Simulation summary

Mo→Al substitution (Mo in place of Al) at the Σ3 (111)[1-10] symmetric tilt GB in CsCl-structure IrAl, substitutional at the most compressed Al site, one solute per 0.62 nm² by r2SCAN (remark: not checked against measurements) → impurity segregation energy with respect to a substitutional lattice site in bulk IrAl (negative if bound) -1.27 eV